Computed values

With GGA-PBEsol, we obtain for Ag2Al2S3O (Pc, No. 7) a mean electron mass of 0.23 electron masses.
With r²SCAN, we obtain for AuGeAs (R3m, No. 160) a mean electron mass of 0.18 electron masses.
With MS0, we obtain for CaLa2O4 (Fd-3m) a mean electron mass of 0.90 electron masses.
Calculations on Cd2HgZnS4 (R3m) with GGA-PBEsol yield a mean electron mass of 0.08 electron masses.
With optPBE-vdW, we obtain for ordered Cs0.25K0.25Rb0.5LiTe (I4mm, No. 107) a mean electron mass of 0.25 electron masses.
With r²SCAN, we obtain for Ba2CdBiAs (Cmc2_1, No. 36) (remark: doubtful: the gap is so narrow that the bands may be inverted) a mean electron mass of 0.10 electron masses.
With HSE06+D3(BJ), we obtain for Hf4SnS6Se4 (P3m1, No. 156) a mean electron mass of 0.51 electron masses.
With mTASK, we obtain for KNa3TiS4 (P-43m, No. 215) a mean electron mass of 3.66 electron masses.
Calculations on Rb2Na2TiSe4 (C222, No. 21) with GGA-PBEsol (remark: doubtful) yield a mean electron mass of 1.74 electron masses.
With GGA-PBEsol, we obtain for MgSeO4 (I-4, No. 82) a mean electron mass of 0.71 electron masses.
Calculations on FrCsRb2Pt2H4 (Amm2, No. 38) with r²SCAN yield a mean electron mass of 0.46 electron masses.
With HISS, we obtain for Y4Sc2WO12 (P1, No. 1) (remark: doubtful) a mean electron mass of 3.91 electron masses.
With r²SCAN, we obtain for LuGaNb2O8 (Cm, No. 8) a mean electron mass of 1.30 electron masses.
Calculations on ordered Mg0.4Hg0.2Zn0.4Se (R3m, No. 160) with GGA-PBEsol yield a mean electron mass of 0.09 electron masses.
Calculations on ordered Ba3Mg0.5Zn0.5O4 (R32, No. 155) with r²SCAN+D4 yield a mean electron mass of 0.63 electron masses.
Calculations on BaPBiO6 (P312, No. 149) with AM05 yield a mean electron mass of 0.47 electron masses.
Calculations on HfSn3S4Se4 (P3m1) with rVV10 (remark: doubtful: the gap is so narrow that the bands may be inverted) yield a mean electron mass of 0.53 electron masses.
With vdW-DF3-opt2, we obtain for KBaHgSb (F-43m, No. 216) a mean electron mass of 0.19 electron masses.
With GGA-PBEsol, we obtain for MgHgS2 (I-42d) a mean electron mass of 0.17 electron masses.
With MS1, we obtain for CsRbTe (F-43m, No. 216) a mean electron mass of 0.35 electron masses.
Calculations on MgZn5Se4Te2 (P3m1) with HSE yield a mean electron mass of 0.15 electron masses.
Calculations on Ga2ZnGeO6 (R3, No. 146) with GGA-PBEsol yield a mean electron mass of 0.22 electron masses.
Calculations on ordered SrGaAlTe2.5S1.5 (P1, No. 1) with r²SCAN yield a mean electron mass of 0.36 electron masses.
Calculations on Al4BP5 (R3m, No. 160) with GGA-PBEsol (remark: doubtful) yield a mean electron mass of 0.22 electron masses.